Computed values

formula & space group & system & theory & remark & result \\
\hline
PdCo4(11-20) surface & No. 166 & 6.3 Å thick layer & HSEsol & doubtful: it includes the strain energy of another functional's geometry & surface energy γ 1.9 J m-2 \\
AlRuZr(10-10) surface & No. 189 & 14.7 Å thick layer & HSE06 & - & D(E) averaged from about 0.2 eV below to about 0.2 eV above EF 0.474 states/eV per atom \\
Ga3Pt3Sc(10-11) surface & No. 148 & 11.0 Å thick layer & r2SCAN & - & average distance from each atom to its closest neighbor 2.528 Å; slab thickness between the outermost nuclei 9.992 Å; minimum distance between any two atoms 2.469 Å \\
PdLa4PSe2 & No. 10 & - & PET-OMAD-S (machine-learned potential) & - & θD from the mean sound velocity 166.8 K \\
Ga3Ca5 & No. 69 & neutral Ca_Ga (site 2 of 3), gallium-rich, 32 atoms/cell & PET-OMAD-S (machine-learned potential) & - & E_f 2.6 eV \\
Al3Ga2N2P3 & No. 1 & neutral Ga_Al (site 2 of 3), 30-atom supercell, referenced to the pure elements & SevenNet-l3i5 (machine-learned potential) & - & E_f 0.9 eV \\
Al4GaAg2(11-20) surface & No. 166 & 4.5 Å thick layer & r2SCAN & - & D(E) averaged from about 0.2 eV below to about 0.2 eV above EF 0.334 states/eV per atom \\
AgPt6Zr & No. 123 & Zn_Pt (next to 4 Ag and 8 Pt), x_Zn = 8.33% & PBEsol & - & D(E) averaged from about 0.4 eV below to about 0.4 eV above EF 0.633 states/eV per atom \\
Ca2Zn4Ga3Al & C222 & Pb substituting for Ga (5-fold site), 1 in 9 & r2SCAN & - & cell length a 5.892 Å; lattice constant b 5.903 Å; c-axis length 11.06 Å; mean dopant–neighbour distance over the 5 closest atoms 2.737 Å; change in cell volume per atom 2.481 % \\
InRh2La2 & No. 127 & - & PBEsol & - & D(E) averaged from about 0.4 eV below to about 0.4 eV above EF 0.646 states/eV per atom \\
Ni4CoFe3 & No. 160 & Cu_Ni (site 3 of 4), x_Cu = 25% & r2SCAN & - & D(E) averaged from about 0.4 eV below to about 0.4 eV above EF 0.778 states/eV per atom; spin polarization near the Fermi level -64.62 %; total spin moment ms of the cell 11.81 μ_B; maximum atom-resolved spin moment 2.803 μ_B \\
In5As2Sb3 & Cm & Si substituting for Sb (site 2 of 3), 1 in 9 & vdW-DF2 & doubtful: it includes the strain energy of another functional's geometry & substitution energy 1.1 eV \\
RuTlOCl4 & C2/m & - & r2SCAN+rVV10 & - & formation energy from the elements -1.0 eV per atom \\
HfB2 & No. 164 & - & r2SCAN+D3(BJ)-ATM & - & D(E) averaged from about 0.4 eV below to about 0.4 eV above EF 0.085 states/eV per atom \\
Sn2TeSe6 & No. 12 & sheet, 2 monolayers & rVV10 & - & calculated band gap 0.3 eV \\
IrMn2Si & No. 216 & Ge_Si, 1-in-8 replacement & PBEsol & - & cell length a 5.774 Å; mean dopant–neighbour distance over the 8 closest atoms 2.538 Å; change in cell volume per atom 0.615 % \\